Computed values

molybdenum chromium carbide (Mo2Cr3C2) in C2/m, +2.4% uniaxial deformation along [100]
functional: r²SCAN
strain energy Es: 5.266 meV/atom
σ (uniaxial, tension positive): 6.999 GPa

ordered Cd0.75Zn0.25S0.75Te0.25 in P3m1, +2% strain along the [11-20] axis, no transverse cell relaxation
functional: Stillinger-Weber (force field)
strain energy Es: 3.612 meV/atom
σ (uniaxial, tension positive): 2.215 GPa

chalcopyrite CdSnP2 in I-42d, +1% biaxial strain in the (100) plane
functional: PET-OMat-S (machine-learned potential)
strain energy Es: 1.344 meV/atom
mean in-plane stress σ∥ (positive = tensile): 0.788 GPa

intermetallic Ta2Ir5Co in Amm2, (001) biaxial strain, ε = +0.5%
functional: PET-OMat-S (machine-learned potential)
strain energy Es: 1.348 meV/atom
mean in-plane stress σ∥ (positive = tensile): 2.925 GPa

intermetallic Mg2PdAl in P4/mmm, -3.6% strain along the [100] axis, no transverse cell relaxation
functional: EAM (force field)
strain energy Es: 6.664 meV/atom
σ (uniaxial, tension positive): -3.422 GPa

copper gallium oxide (CuGaO2) in Pna21, (010) biaxial strain, ε = -0.8%
functional: r²SCAN
strain energy Es: 0.580 meV/atom
mean in-plane stress σ∥ (positive = tensile): -0.927 GPa

YScSe2O6F2 in Pm, (010) biaxial strain, ε = +1.6%
functional: r²SCAN
strain energy Es: 3.474 meV/atom
mean in-plane stress σ∥ (positive = tensile): 2.592 GPa

calcium silver bismuth antimonide (Ca2Ag8BiSb) in P-4m2, +2.25% [100]/[001] shear strain
functional: MACE-MPA-0 (machine-learned potential)
strain energy Es: 0.764 meV/atom
shear stress σs: 0.493 GPa